DFT results

bare amorphous InGaZnO4, Zn atom (bonded to 2 C, and to O and Zn of the surface) of intact adsorbed ZnEt2, coverage 0.86 per nm² / r2SCAN+rVV10 (remark: one small patch, and a learned potential made the glass; at best metastable, as a reacted form is lower) / minimum Zn–C bond length 1.95 Å / maximum bond distance r_max(Zn–C) 2.11 Å / r(Zn_ads–O_surf) 2.08 Å / length of the Zn–Zn bond to the surface 2.61 Å / vertical position with respect to the top non-H surface atom prior to adsorption 0.5 Å